## ScCl3 + CH3CH2OH → Sc(CH3CH2O)Cl2 + HCl (gas-phase protonolysis)
ωB97X-D3(BJ) results
Sc-Cl distance (reacting bond in the first reactant): 2.27 Å
Sc-Cl Mayer bond order (reacting bond in the first reactant): 1.09
Hirshfeld charge on the Sc in the first reactant: 0.70 e
H-O distance (reacting bond in the second reactant): 0.96 Å
H-O Mayer bond order (reacting bond in the second reactant): 0.98